bixbyite In2O3 in Ia-3, N on O's site next to Ti on In's site, charge +3, spin 1/2, on the In site with 6 O at a mean 2.19 Å, about C1 symmetry, nucleus: In with 5 O at 2.11 to 2.18 Å, 2.63 Å from the atom with the most spin | DD-PBE0 on HSE06 geometries | CQ(¹¹⁵In) 287 MHz | net spin within the atom's Voronoi cell 0.011 electrons